First-principles data

Q: What does r2SCAN give for CaFe₂Si₃ (space group Cmcm)?
A: The ω_p is 2.09 eV, the RMS Fermi velocity is 3.25 ×10⁵ m/s, the ρ_0λ product is 38.5 ×10⁻¹⁶ Ω m², the minimum plasma energy ħω_p is 1.92 eV, the largest intraband plasma frequency is 2.33 eV and the ρλ product along the best axis is 30.6 ×10⁻¹⁶ Ω m².

Q: What does r2SCAN give for V4C3S (space group P63/mmc)?
A: The ω_p is 2.76 eV, the RMS Fermi velocity is 2.78 ×10⁵ m/s, the ρ_0λ product is 18.9 ×10⁻¹⁶ Ω m², the minimum plasma energy ħω_p is 2.55 eV, the largest intraband plasma frequency is 2.86 eV and the ρλ product along the best axis is 17.3 ×10⁻¹⁶ Ω m².

Task: estimate the r2SCAN result for TaNb4Sb4 (space group I4/m).
Answer: ω_p 2.57 eV, RMS Fermi velocity 3.46 ×10⁵ m/s, ρ_0λ product 27.8 ×10⁻¹⁶ Ω m², minimum plasma energy ħω_p 2.35 eV, largest intraband plasma frequency 2.95 eV and ρλ product along the best axis 20.8 ×10⁻¹⁶ Ω m²

Task: estimate the r2SCAN result for MgIr₂Ge₂ (space group P4/nmm).
Answer: ω_p 4.36 eV, RMS Fermi velocity 6.33 ×10⁵ m/s, ρ_0λ product 18.0 ×10⁻¹⁶ Ω m², minimum plasma energy ħω_p 3.18 eV, largest intraband plasma frequency 4.84 eV and ρλ product along the best axis 14.7 ×10⁻¹⁶ Ω m²

Q: What does r2SCAN give for CaRhGa₅ (space group P4/mmm)?
A: The ω_p is 5.14 eV, the RMS Fermi velocity is 8.09 ×10⁵ m/s, the ρ_0λ product is 15.9 ×10⁻¹⁶ Ω m², the minimum plasma energy ħω_p is 4.80 eV, the largest intraband plasma frequency is 5.30 eV and the ρλ product along the best axis is 14.5 ×10⁻¹⁶ Ω m².

Q: What does r2SCAN+rVV10 give for Rb₄LiPa₃Te₈ (space group R-3m)?
A: The ω_p is 0.81 eV, the RMS Fermi velocity is 1.44 ×10⁵ m/s, the ρ_0λ product is 113 ×10⁻¹⁶ Ω m², the minimum plasma energy ħω_p is 0.16 eV, the largest intraband plasma frequency is 0.98 eV and the ρλ product along the best axis is 76.6 ×10⁻¹⁶ Ω m².

Q: What does r2SCAN give for Nb₅Fe₄P₄ (space group I4/m)?
A: The ω_p is 1.77 eV, the RMS Fermi velocity is 1.90 ×10⁵ m/s, the ρ_0λ product is 32.3 ×10⁻¹⁶ Ω m², the minimum plasma energy ħω_p is 1.67 eV, the largest intraband plasma frequency is 1.95 eV and the ρλ product along the best axis is 26.5 ×10⁻¹⁶ Ω m².

Task: estimate the r2SCAN result for MgPdPt₆ (space group P4/mmm).
Answer: ω_p 5.27 eV, RMS Fermi velocity 3.87 ×10⁵ m/s, ρ_0λ product 7.92 ×10⁻¹⁶ Ω m², minimum plasma energy ħω_p 4.83 eV, largest intraband plasma frequency 5.48 eV and ρλ product along the best axis 7.69 ×10⁻¹⁶ Ω m²

Task: estimate the r2SCAN result for ordered Mg₁.₅Zn₄.₅Cu (space group Immm).
Answer: ω_p 6.76 eV, RMS Fermi velocity 10.3 ×10⁵ m/s, ρ_0λ product 11.6 ×10⁻¹⁶ Ω m², minimum plasma energy ħω_p 6.01 eV, largest intraband plasma frequency 7.66 eV and ρλ product along the best axis 9.48 ×10⁻¹⁶ Ω m²

Q: What does r2SCAN give for Ba₃Pd₂Ga₂ (space group Immm)?
A: The ω_p is 2.71 eV, the RMS Fermi velocity is 4.30 ×10⁵ m/s, the ρ_0λ product is 33.2 ×10⁻¹⁶ Ω m², the minimum plasma energy ħω_p is 1.89 eV, the largest intraband plasma frequency is 3.77 eV and the ρλ product along the best axis is 20.5 ×10⁻¹⁶ Ω m².

Q: What does r2SCAN give for Ba6PtAg3 (space group P21/c)?
A: The ω_p is 1.74 eV, the RMS Fermi velocity is 2.68 ×10⁵ m/s, the ρ_0λ product is 46.4 ×10⁻¹⁶ Ω m², the minimum plasma energy ħω_p is 1.44 eV, the largest intraband plasma frequency is 1.98 eV and the ρλ product along the best axis is 38.2 ×10⁻¹⁶ Ω m².

Task: estimate the r2SCAN result for TiTaMo₆ (space group P4/mmm).
Answer: ω_p 6.98 eV, RMS Fermi velocity 7.48 ×10⁵ m/s, ρ_0λ product 8.03 ×10⁻¹⁶ Ω m², minimum plasma energy ħω_p 6.86 eV, largest intraband plasma frequency 7.22 eV and ρλ product along the best axis 7.70 ×10⁻¹⁶ Ω m²

Task: estimate the r2SCAN result for La2Pd6B (space group R-3m).
Answer: ω_p 3.07 eV, RMS Fermi velocity 5.13 ×10⁵ m/s, ρ_0λ product 28.8 ×10⁻¹⁶ Ω m², minimum plasma energy ħω_p 2.75 eV, largest intraband plasma frequency 3.22 eV and ρλ product along the best axis 25.2 ×10⁻¹⁶ Ω m²

Q: What does r2SCAN give for LaNiSb2 (space group I4/mmm)?
A: The ω_p is 3.67 eV, the RMS Fermi velocity is 4.40 ×10⁵ m/s, the ρ_0λ product is 18.5 ×10⁻¹⁶ Ω m², the minimum plasma energy ħω_p is 1.83 eV, the largest intraband plasma frequency is 4.31 eV and the ρλ product along the best axis is 13.8 ×10⁻¹⁶ Ω m².

Task: estimate the r2SCAN result for NiPd₂Sb₂ (space group Ibam).
Answer: ω_p 4.47 eV, RMS Fermi velocity 5.76 ×10⁵ m/s, ρ_0λ product 15.5 ×10⁻¹⁶ Ω m², minimum plasma energy ħω_p 4.05 eV, largest intraband plasma frequency 5.12 eV and ρλ product along the best axis 12.4 ×10⁻¹⁶ Ω m²

Task: estimate the r2SCAN result for AgBiZnO4 (space group Imma).
Answer: ω_p 0.52 eV, RMS Fermi velocity 1.46 ×10⁵ m/s, ρ_0λ product 378 ×10⁻¹⁶ Ω m², minimum plasma energy ħω_p 0.45 eV, largest intraband plasma frequency 0.58 eV and ρλ product along the best axis 337 ×10⁻¹⁶ Ω m²

Q: What does r2SCAN give for LiBa2Ag4Al5 (space group Amm2)?
A: The ω_p is 2.81 eV, the RMS Fermi velocity is 4.15 ×10⁵ m/s, the ρ_0λ product is 27.6 ×10⁻¹⁶ Ω m², the minimum plasma energy ħω_p is 2.71 eV, the largest intraband plasma frequency is 2.98 eV and the ρλ product along the best axis is 23.7 ×10⁻¹⁶ Ω m².

Task: estimate the r2SCAN result for Ni₃Rh₂B₂ (space group C2/m).
Answer: ω_p 3.90 eV, RMS Fermi velocity 2.55 ×10⁵ m/s, ρ_0λ product 9.38 ×10⁻¹⁶ Ω m², minimum plasma energy ħω_p 3.62 eV, largest intraband plasma frequency 4.13 eV and ρλ product along the best axis 8.97 ×10⁻¹⁶ Ω m²

Q: What does r2SCAN+rVV10 give for Y₃SbTe₂ (space group P-3m1)?
A: The ω_p is 4.86 eV, the RMS Fermi velocity is 7.46 ×10⁵ m/s, the ρ_0λ product is 16.3 ×10⁻¹⁶ Ω m², the minimum plasma energy ħω_p is 4.78 eV, the largest intraband plasma frequency is 4.90 eV and the ρλ product along the best axis is 16.1 ×10⁻¹⁶ Ω m².

Q: What does r2SCAN give for PrMo₆S₈ (space group R-3)?
A: The ω_p is 1.41 eV, the RMS Fermi velocity is 1.87 ×10⁵ m/s, the ρ_0λ product is 47.9 ×10⁻¹⁶ Ω m², the minimum plasma energy ħω_p is 1.08 eV, the largest intraband plasma frequency is 1.91 eV and the ρλ product along the best axis is 25.3 ×10⁻¹⁶ Ω m².

Q: What does r2SCAN+rVV10 give for LaSnSb₂ (space group C222₁)?
A: The ω_p is 3.22 eV, the RMS Fermi velocity is 4.38 ×10⁵ m/s, the ρ_0λ product is 26.0 ×10⁻¹⁶ Ω m², the minimum plasma energy ħω_p is 1.56 eV, the largest intraband plasma frequency is 4.08 eV and the ρλ product along the best axis is 16.4 ×10⁻¹⁶ Ω m².

Task: estimate the r2SCAN result for Mg2RhAg (space group P4/mmm).
Answer: ω_p 6.03 eV, RMS Fermi velocity 8.06 ×10⁵ m/s, ρ_0λ product 11.4 ×10⁻¹⁶ Ω m², minimum plasma energy ħω_p 3.68 eV, largest intraband plasma frequency 6.91 eV and ρλ product along the best axis 8.70 ×10⁻¹⁶ Ω m²

Task: estimate the r2SCAN result for EuMgZn (space group P-62m).
Answer: ω_p 3.16 eV, RMS Fermi velocity 3.32 ×10⁵ m/s, ρ_0λ product 18.9 ×10⁻¹⁶ Ω m², minimum plasma energy ħω_p 2.69 eV, largest intraband plasma frequency 3.93 eV and ρλ product along the best axis 12.5 ×10⁻¹⁶ Ω m²

Q: What does r2SCAN give for Mg₅Zn₆ (space group Cmmm)?
A: The ω_p is 6.55 eV, the RMS Fermi velocity is 10.5 ×10⁵ m/s, the ρ_0λ product is 12.7 ×10⁻¹⁶ Ω m², the minimum plasma energy ħω_p is 5.46 eV, the largest intraband plasma frequency is 7.17 eV and the ρλ product along the best axis is 10.6 ×10⁻¹⁶ Ω m².

Q: What does r2SCAN give for DyRhIn₅ (space group P4/mmm)?
A: The ω_p is 4.92 eV, the RMS Fermi velocity is 8.34 ×10⁵ m/s, the ρ_0λ product is 18.1 ×10⁻¹⁶ Ω m², the minimum plasma energy ħω_p is 4.09 eV, the largest intraband plasma frequency is 5.29 eV and the ρλ product along the best axis is 16.0 ×10⁻¹⁶ Ω m².

Task: estimate the r2SCAN result for Pr₂BiO₂ (space group I4/mmm).
Answer: ω_p 4.29 eV, RMS Fermi velocity 10.8 ×10⁵ m/s, ρ_0λ product 28.8 ×10⁻¹⁶ Ω m², minimum plasma energy ħω_p 0.22 eV, largest intraband plasma frequency 5.25 eV and ρλ product along the best axis 19.2 ×10⁻¹⁶ Ω m²

Task: estimate the r2SCAN result for BaNi₂In₃ (space group Cmcm).
Answer: ω_p 2.91 eV, RMS Fermi velocity 3.38 ×10⁵ m/s, ρ_0λ product 21.5 ×10⁻¹⁶ Ω m², minimum plasma energy ħω_p 2.81 eV, largest intraband plasma frequency 2.98 eV and ρλ product along the best axis 18.1 ×10⁻¹⁶ Ω m²

Q: What does r2SCAN give for Sr₂Rh₄ZnGe₃ (space group P-4m2)?
A: The ω_p is 3.88 eV, the RMS Fermi velocity is 5.22 ×10⁵ m/s, the ρ_0λ product is 17.4 ×10⁻¹⁶ Ω m², the minimum plasma energy ħω_p is 3.05 eV, the largest intraband plasma frequency is 4.23 eV and the ρλ product along the best axis is 14.5 ×10⁻¹⁶ Ω m².

Q: What does r2SCAN give for La₃Pd₇P₄ (space group C2/m)?
A: The ω_p is 2.48 eV, the RMS Fermi velocity is 3.69 ×10⁵ m/s, the ρ_0λ product is 33.1 ×10⁻¹⁶ Ω m², the minimum plasma energy ħω_p is 1.87 eV, the largest intraband plasma frequency is 3.22 eV and the ρλ product along the best axis is 21.2 ×10⁻¹⁶ Ω m².

Task: estimate the r2SCAN result for ScNiRu₂B (space group P4/mmm).
Answer: ω_p 4.12 eV, RMS Fermi velocity 3.78 ×10⁵ m/s, ρ_0λ product 12.7 ×10⁻¹⁶ Ω m², minimum plasma energy ħω_p 2.60 eV, largest intraband plasma frequency 4.69 eV and ρλ product along the best axis 10.1 ×10⁻¹⁶ Ω m²

Q: What does r2SCAN+rVV10 give for Dy₄Sb₃ (space group I-43d)?
A: The ω_p is 2.40 eV, the RMS Fermi velocity is 2.53 ×10⁵ m/s and the ρ_0λ product is 22.9 ×10⁻¹⁶ Ω m².

Task: estimate the r2SCAN result for La2Fe25P12 (space group Pbam).
Answer: ω_p 1.42 eV, RMS Fermi velocity 1.43 ×10⁵ m/s, ρ_0λ product 39.7 ×10⁻¹⁶ Ω m², minimum plasma energy ħω_p 0.81 eV, largest intraband plasma frequency 2.06 eV and ρλ product along the best axis 21.3 ×10⁻¹⁶ Ω m²